First-principles data

At the DFT (r2SCAN) level, La3ThV4O12 in Pm shows a formation energy of -3.3 eV per atom.
According to r2SCAN+rVV10, Ba2PdO3 in Immm has a formation energy of -2.3 eV per atom.
At the DFT (r2SCAN) level, K16Mo7O29 in Pm shows a formation energy of -2.2 eV per atom.
At the r2SCAN+rVV10 level, Ta4WMo2As2 in I4/mmm shows a formation energy of -0.2 eV per atom.